DFT results

When tetragonal BaMnGe (P4/nmm) (under biaxial strain of -2.4% in the (001) plane) is calculated with CHGNet 0.3.0 (machine-learned potential), the E(ε) − E(0) is 4.023 meV/atom and the mean in-plane stress (negative in compression) is -0.769 GPa.